First-principles data

| Compound | Symmetry | System | Method | Remark | Result | expt. |
|---|---|---|---|---|---|---|
| GeSi$_3$ | P$\bar{6}$m2, hexagonal | - | GW (G0W0@PBE) | - | theoretical bandgap 0.81 eV | - |
| Li$_2$CdPb | Fm$\bar{3}$m, cubic | same cell size and shape as Li$_2$MgPb | DFT (r2SCAN) | - | lowest zone-centre optic mode frequency (negative when imaginary) 69.55 cm⁻¹ | - |
| HfZrGe$_2$O$_8$ | Cmm2, orthorhombic | - | PBE0 | - | theoretical direct gap E$_g$,dir 4.753 eV | - |
| Fe2SeTe | P-6m2 | - | DFT-PBEsol | doubtful | spin polarisation near the Fermi level -23.36 % | - |
| Ru$_5$Co$_4$Ni | P4/mmm, tetragonal | - | r2SCAN+rVV10 | - | DOS within ~0.2 eV of E$_F$ 1.093 states/eV per atom; spin polarisation near the Fermi level 8.15 %; largest on-site spin moment 2.024 μ_B | - |
| O6 Ru1 Sn1 Sr2 | I4/m | - | DFT-PBEsol | - | DOS within ~0.2 eV of E$_F$ 0.495 states/eV per atom; spin polarisation near the Fermi level -99.57 %; largest on-site spin moment 1.376 μ_B | - |
| HfPtSe$_4$ | C2/m, monoclinic | biaxial ε$_∥$ = -1%, (100) plane | r2SCAN+rVV10 | - | unit-cell parameter a 13.54 Å; lattice parameter b 3.690 Å; unit-cell parameter c 6.147 Å; mass per unit volume 8.090 g/cc; nearest-neighbor distance averaged over all atoms 2.563 Å; distance from selenium to the closest atom in its first coordination shell 2.538 Å | - |
| VO$_2$ | Pnma, orthorhombic | - | DFT-PBEsol | - | magnetization M 0.33 μB per atom | - |
| BaCaGa$_4$ | Pmmm, orthorhombic | - | DFT-PBE | - | lowest zone-centre optic mode frequency (negative when imaginary) 56.20 cm⁻¹ | - |
| La$_2$GaAl$_2$As | Imm2, orthorhombic | biaxial ε$_∥$ = +0.8%, (001) plane | DFT-PBE | - | average volume per atom 24.3 Å³/atom | - |
| Sc2InGaS6 | P-6m2 | - | MACE-MPA-0 (machine-learned potential) | - | lowest zone-centre optic mode frequency (negative when imaginary) -149.6 cm⁻¹ | - |
| Pt5Ni3Ge2Si6 | Pm | - | DFT-PBEsol | - | DOS within ~0.4 eV of E$_F$ 0.281 states/eV per atom | - |
| Fe$_3$Ni$_3$Si$_2$ | Pmmm, orthorhombic | - | DFT (r2SCAN) | - | theoretical bandgap 0.00 eV | - |
| polar orthorhombic HfO$_2$ | Pca2$_1$, orthorhombic | - | DFT-PBE | without LO-TO splitting | highest Γ-point phonon frequency 720 cm⁻¹ | HfO2 (monoclinic, P21/c): highest zone-centre phonon = 774 cm⁻¹ (highest Raman-active mode, Raman spectroscopy) |
| InGa3Te4 | P3m1 | - | PBE+D3(BJ) | - | formation energy from the elements -0.28 eV atom⁻¹ | - |
| Hf$_3$Si$_3$N$_8$ | P$\bar{6}$, hexagonal | - | DFT (r2SCAN) | - | theoretical bandgap 2.79 eV | - |